rev-vdW-DF2 run on HCOOH* dissociation into HCO* and OH* on Ru(0001) with 5.9 preadsorbed CO per nm², 1.02 nm² cell finished: breaking C-O bond distance at the TS = 1.82 angstrom, imaginary frequency of the transition state (magnitude, rigid slab) = 264 cm-1, net charge on the adsorbate at the saddle point (Bader partitioning) = -0.65 e, ZPE correction to Ea,fwd = -0.08 eV